Simulation summary

compound & space group & system & theory & density of states within about 0.2 eV of the Fermi energy [states/eV per atom] \\
\hline
Ge$_3$C (11$\bar{2}$0) & P$\bar{6}$m2 & film 5.4 angstroms in thickness & DFT (LDA) & 0.275 \\